Task: estimate the transition-state theory on optB88-vdW//r²SCAN+rVV10 result for the reaction O-H* + Ru(tmm)(CO)3 → O-Ru(CO)3(tmm·H)* (Ru(tmm)(CO)3 = tricarbonyl(trimethylenemethane)ruthenium) at a full inhibitor layer of trimethoxy(propyl)silane (bound by Si(nPr)(OMe)3 + H* → SiC5H13O2* + CH4O; 2.8 per nm²), less one molecule per cell, on non-crystalline SiO2 with 4.1 surface OH groups per square nanometer (in-plane cell area 1.45 nm², pressure of the gas 10 Pa) (remark: not checked against measurements; an unconfirmed saddle; one patch of a glass that a learned potential made; the product can fall back, so it assumes a further step that takes 1 s; the slab has a lower form; with estimated vibrations).
Answer: log10 of net reaction events per site per second at 150 °C, disregarding competing reactions -8.3, log10 of net reaction events per site per second at 250 °C, disregarding competing reactions -9.5 and log10 of net reaction events per site per second at 350 °C, disregarding competing reactions -10.2

Q: What does transition-state theory on r²SCAN+rVV10 give for the reaction [C2H3O2]* + HfCp(OMe)3 → OMe* + [C2H3O2]Hf(C5H5)(OMe)2* (HfCp(OMe)3 = (cyclopentadienyl)trimethoxohafnium) at a full inhibitor layer of acetic acid (bound by AcOH → C2H3O2* + ½ H2; 7.4 per nm²), less one molecule per cell, on W (110), bare (in-plane cell area 1.48 nm², pressure of the gas 10 Pa) (remark: not checked against measurements; from a constrained structure, not a true saddle; the final products' energy is unknown; with estimated vibrations)?
A: The log10 of net reaction events per site per second at 150 °C, disregarding competing reactions is -56.4, the log10 of net reaction events per site per second at 250 °C, disregarding competing reactions is -47.0 and the log10 of net reaction events per site per second at 350 °C, disregarding competing reactions is -40.7.

Task: estimate the transition-state theory on rev-vdW-DF2//r²SCAN+rVV10 result for the reaction [C5H7O2]* + AlMe2(OiPr) → Me* + [C5H7O2]AlMe(OiPr)* (AlMe2(OiPr) = isopropoxodimethylaluminium) at a full inhibitor layer of acetylacetone (enol) (bound by Hacac + OH* → C5H7O2* + H2O; 3.6 per nm²) on non-crystalline Al2O3 with 7.2 surface OH groups per square nanometer (in-plane cell area 1.11 nm², pressure of the gas 10 Pa) (remark: not checked against measurements; a higher saddle may lie on the way; a product has no bond to the surface, and might desorb; an unconfirmed saddle; one patch of a glass that a learned potential made; the slab has a lower form; with estimated vibrations).
Answer: log10 of net reaction events per site per second at 150 °C, disregarding competing reactions -15.2, log10 of net reaction events per site per second at 250 °C, disregarding competing reactions -13.1 and log10 of net reaction events per site per second at 350 °C, disregarding competing reactions -11.7

Q: What does transition-state theory on HSE06-D3(BJ)//r²SCAN+rVV10 give for the reaction C6H9* + H* → BuCCH at a full inhibitor layer of 1-hexyne (bound by BuCCH + OH* → C6H9* + H2O; 5.0 per nm²) on non-crystalline HfO2 with 6.7 surface OH groups per square nanometer (lateral cell area: 1.19 nm²) (remark: r2SCAN+rVV10 missed its lab check on layers' densities and losses; one patch of a glass that a learned potential made; the loss may only thin the layer; the reference surface relaxed to a lower form)?
A: The log10 of net reaction events per site per second at 150 °C, disregarding competing reactions is 5.3, the log10 of net reaction events per site per second at 250 °C, disregarding competing reactions is 6.9, the log10 of net reaction events per site per second at 350 °C, disregarding competing reactions is 8.0 and the log10 of net reaction events per site per second at 450 °C, disregarding competing reactions is 8.8.

Q: What does transition-state theory on rev-vdW-DF2//r²SCAN+rVV10 give for the reaction HfCp(NMe2)3 → Hf(C5H5)(NMe2)2* + NMe2* (HfCp(NMe2)3 = (cyclopentadienyl)tris(dimethylamido)hafnium) at a full inhibitor layer of butanoic acid (bound by nPrCOOH → C4H7O2* + ½ H2; 6.3 per nm²) on Ru (0001), bare (in-plane cell area 1.57 nm², pressure of the gas 10 Pa) (remark: not checked against measurements; a surface atom is drawn up, over an unknown barrier; an inhibitor lifts off the surface, over an unknown barrier; from a constrained structure, not a true saddle; includes a rearrangement of the surface; its electronic state is in doubt; the final products' energy is unknown; the inhibitors move aside, over an unknown barrier; with estimated vibrations)?
A: The log10 of net reaction events per site per second at 150 °C, disregarding competing reactions is -73.8, the log10 of net reaction events per site per second at 250 °C, disregarding competing reactions is -61.1 and the log10 of net reaction events per site per second at 350 °C, disregarding competing reactions is -52.4.

Q: What does transition-state theory on rev-vdW-DF2//r²SCAN+rVV10 give for the reaction N-H* + LaCp3 → N-La(C5H5)2* + CpH (LaCp3 = tris(cyclopentadienyl)lanthanum) on amorphous Si3N4 with 4.3 NH2 and 4.3 NH per nm² (1.16 nm² cell, gas at 10 Pa) (remark: this method missed its lab check on sticking probabilities; crowded by its periodic images; its edge-sharing tetrahedra may be unusually reactive; one patch of a glass that a learned potential made; the slab has a lower form)?
A: The log10 of net reaction events per site per second at 150 °C, disregarding competing reactions is 3.5, the log10 of net reaction events per site per second at 250 °C, disregarding competing reactions is 3.2, the log10 of net reaction events per site per second at 350 °C, disregarding competing reactions is 2.5 and the log10 of net reaction events per site per second at 450 °C, disregarding competing reactions is 2.0.

Q: What does transition-state theory on rev-vdW-DF2//r²SCAN+rVV10 give for the reaction [C8H17S]* + Ru(tmm)(CO)3 → [C8H17S]Ru(tmm)(CO)2* + CO (Ru(tmm)(CO)3 = tricarbonyl(trimethylenemethane)ruthenium) at a full inhibitor layer of 1-octanethiol (bound by OctSH → C8H17S* + ½ H2; 6.1 per nm²), less one molecule per cell, on Cu (111), bare (in-plane cell area 1.48 nm², pressure of the gas 10 Pa) (remark: not checked against measurements; a structure isn't fully relaxed; from a constrained structure, not a true saddle; other bonds change too; the final products' energy is unknown; with estimated vibrations)?
A: The log10 of net reaction events per site per second at 150 °C, disregarding competing reactions is -35.8, the log10 of net reaction events per site per second at 250 °C, disregarding competing reactions is -29.1 and the log10 of net reaction events per site per second at 350 °C, disregarding competing reactions is -24.5.

Q: What does transition-state theory on r²SCAN+rVV10 give for the reaction O-H* + MoOCl4 → O-MoCl4(OH)* on TiN(111) capped by 1 ML O in the next-layer N positions, with one in three O bearing H (in-plane cell area 0.93 nm², pressure of the gas 10 Pa) (remark: this method missed its lab check on sticking probabilities; includes a rearrangement of the surface; the product can fall back, so it assumes a further step that takes 1 s)?
A: The log10 of net reaction events per site per second at 150 °C, disregarding competing reactions is -2.4, the log10 of net reaction events per site per second at 250 °C, disregarding competing reactions is -1.8, the log10 of net reaction events per site per second at 350 °C, disregarding competing reactions is -1.4 and the log10 of net reaction events per site per second at 450 °C, disregarding competing reactions is -1.8.